Calculated properties

compound  space group  system  theory  remark  result
gas-phase ion-pair formation e⁻ + InH2(SiMe3) → InH2⁻ + SiMe3⁺ + e⁻  -  -  PBE0-D3(BJ)//ωB97X-D3(BJ)  not checked against measurements  0 K thermochemical threshold energy 7.50 eV
cubic W  Im$\bar{3}$m, No. 229  fully relaxed (110)[1$\bar{1}$1] shear deformation  GGA-PBEsol  the same calculation in r2SCAN missed its lab check  ideal shear strength (ISS) taken as the first peak in true stress 18.6 GPa
Si(001) surface with a 2×1 surface unit cell and Cl termination  -  reaction P(SiH3)3(g) + Cl* → P(SiH3)2* + SiH3Cl(g) (exchange with a surface group; the two bonds swap partners) at a surface Ge atom next to Si, 2.36 nm² surface cell  r2SCAN+rVV10  not checked against measurements; includes a rearrangement after desorption  product desorption energy -0.30 eV
ion-pair production in the gas phase (e + RhOF$_2$ → RhF$_2$⁺ + O⁻ + e)  -  -  B2GP-PLYP-D3(BJ)//ωB97X-D3(BJ)  not checked against measurements  0 K thermochemical threshold energy 12.86 eV
amorphous Ga-Zn-O with Ga:Zn = 1:5  -  interstitial H (charge -1; with two electrons trapped on metals)  r2SCAN meta-GGA  not checked against measurements; a learned potential made the glass; without the cell's charged background, about 0.2 eV higher per unit of positive charge; with the core hole its sign may differ; some sites may ionize in a larger cell; most sites include a lasting rearrangement of the glass; most sites are probably less stable than at charge +1  initial-state O 1s binding energy shift (averaged over non-hydroxyl O within 4 Å of the defect, relative to the same atoms in the defect-free structure, mean of 8 sites) -0.05 eV; lowest of 8 per-site averages of the initial-state O 1s XPS binding energy shift for non-hydroxyl oxygen within 4 Å of the defect, with respect to the same atoms in its absence -0.19 eV; maximum over 8 defect sites of the mean initial-state O 1s core-level binding-energy shift of non-hydroxyl O atoms within 4 Å of the defect, relative to the same atoms without the defect 0.10 eV
ScAuGe  P63mc  -  r2SCAN + Boltzmann transport with electron-phonon scattering  this method missed its lab check on Hall coefficients for a constant mean free path; its Fermi surface is small, so slight doping could change this greatly  ordinary Hall coefficient R$_0$ at 295 K in a weak field parallel to a (negative for electron-like carriers) 388 ×10⁻¹⁰ m³/C; ordinary part of the weak-field Hall coefficient at 295 K for H//c (R$_H$ < 0 if electron-like) 424 ×10⁻¹⁰ m³/C; direction-averaged ordinary low-field Hall coefficient R$_H$ at 295 K (negative for electrons) 400 ×10⁻¹⁰ m³/C; lattice-scattering-limited Hall mobility at 295 K based on averages over directions 980 cm²/Vs
pre-reaction complex of the gas-phase ligand exchange TaCl$_5$ + Al(C$_2$H$_5$)$_3$ → Ta(C$_2$H$_5$)Cl$_4$ + Al(C$_2$H$_5$)$_2$Cl  -  multiplicity = 1  ωB97X-D3(BJ)  -  Ta–Cl distance (bond broken in the reaction) 2.42 Å; Mayer bond order (MBO) of the Ta–Cl bond cleaved during the reaction 0.84; Al–C distance (bond broken in the reaction) 2.00 Å; Mayer bond order (MBO) of the Al–C bond cleaved during the reaction 0.86; Ta-C bond distance (bond that forms during the reaction) 2.67 Å; Ta-C Mayer bond order (bond formed by the reaction) 0.32
cubic Au  Fm$\bar{3}$m, No. 225  impurity-diffusion jump of one zinc atom into a neighboring gold vacancy, jump vector (0, 0.5, 0.5) in fractional coordinates, jump length 2.92 Å  GGA-PBEsol  not checked against measurements  activation barrier for the jump 0.32 eV
structurally distorted (100)-oriented cubic TaN with a bare surface  -  C atom (bonded to N and 2 C) of intact adsorbed aniline, 0.65 nm⁻² coverage  r2SCAN on r2SCAN+rVV10 geometries  the thin slab distorts; the surface is metastable, as it has a lower form  ground-state Bader charge of C 0.37 e; Bader charge of C with the core hole (hole charge included) -0.74 e; change in adsorbate Bader electron population from the ground state to the core-hole state (overestimates electron transfer) 0.94
single Br_Si defect 0.4 Å beneath the Si-terminated ZrSi$_2$(021) surface  -  axes c < a < b  rev-vdW-DF2  this method missed its lab check on pure metals  E$_f$(Br_Si) vs. HBr(g) − 0.5 H$_2$(g) and solid Si -1.42 eV; impurity segregation energy, E(this site) − E(same site type 5.3 Å deep) -3.03 eV
N(CH$_3$)$_2$* decomposition to CH$_3$NCH$_2$* + H* over Mo/N-terminated β-Mo$_2$N(001)  -  -  RPBE//rev-vdW-DF2  -  energy barrier for the surface reaction from the adsorbed initial state 0.70 eV
bcc W(110) / one sheet of graphene / bcc W(110) junction  -  listed from the bottom up, matched at 8:11:8 surface cells, strained by up to 2%, each crystal's close-packed rows turned from the last one's by 11° then 11°, taking the sheet's zigzag rows  r2SCAN + Landauer transport  this method missed its lab check on sharp joins of pure metals; an idealized interface; a layer is distorted or partly rebuilt  AR 2.94 fΩ m²; mean electron reflectivity 70.5 %; area-normalised Landauer conductance, G/A 0.2397 ×10¹⁵ S/m²
scandium-doped wurtzite AlN (25% of cation sites) with dopants filling consecutive basal planes in turn  -  σ = 0, Al$_{36}$Sc$_{12}$N$_{48}$ supercell  GGA-PBEsol  -  v$_L$ along c at constant D 9.60 km/s
solid Ga2(NEt2)2(tBu)2H2  -  molecular solid crystallizing in P21/c, primitive cell containing 2 formula units  rev-vdW-DF2  -  average gallium–carbon bond length 2.011 Å; average gallium–nitrogen bond length 2.045 Å; nearest H–H distance between neighbouring molecules 2.25 Å; minimum intermolecular C–H distance 3.00 Å; nearest C–C distance between neighbouring molecules 3.58 Å; minimum intermolecular Ga–C distance 4.32 Å
β-Si$_3$N$_4$(0001) termination carrying 6.0 NH$_2$ + 6.0 NH per nm²  -  N atom (in H7HfIN3Si; bonded to 2 H and Hf; accepting an H bond from N; one of 2 alike) of the adsorbed product of the step Hf-N-H* + SiH2I2 → Hf-N-SiH2I* + HI (earlier: HfCl4 binds at N-H and loses Cl as HCl, then NH3 replaces the grafted group's Cl with NH2, releasing HCl (three times)), 0.67 nm⁻² coverage  r2SCAN ΔSCF on r2SCAN+rVV10 geometries  not checked against measurements; the product may have lower forms  ΔE$_B$(N 1s) relative to N bound to 3 H in NH$_3$(g) -4.74 eV; N 1s binding-energy shift excluding final-state relaxation, relative to N coordinated to 3 H in gaseous NH$_3$ -2.02 eV; electronic relaxation part of the nitrogen 1s XPS shift, referenced to N attached to 3 H in NH$_3$ vapour -2.72 eV
reaction Cu(acac)2* → Cu(acac)* + acac* on Al-terminated θ-CuAl2(001) precovered with 15.9 Al per nm²  -  1.83 nm² cell, acac: acetylacetonate  harmonic transition-state theory on RPBE//rev-vdW-DF2  the saddle is mainly another motion than the bond's breaking; may be too fast, as any rise to the separated fragments isn't counted  reactive sticking coefficient at 300 °C (log10) 0.0